Calculated properties

When a tungsten–vacancy defect pair (W_In–Vac_Zn) in InGaZnO4 (P2/m) (Ga and Zn ordered in rows, charge 0, spin 1/2, on the In site with 6 O at a mean 2.19 Å, about C1 symmetry, nucleus: In with 6 O at 2.15 to 2.22 Å, 3.32 Å from the atom with the most spin) is calculated with PBEsol on HSE06 geometries (remark: sensitive to the k-mesh), the e²Qq/h of ¹¹⁵In is 158 MHz and the Voronoi atomic spin population ρ is 0.010 electrons.